{"formula": "thallium aluminum selenide (Tl₅Al₃Se₈)", "sg": "P4̄2m, no. 111", "xc": "r2SCAN+rVV10", "volume [Å³ per atom]": 26.6}
{"formula": "intermetallic PdAg₃Au₄", "sg": "I4/mmm, no. 139", "xc": "r2SCAN", "volume [Å³ per atom]": 17.0}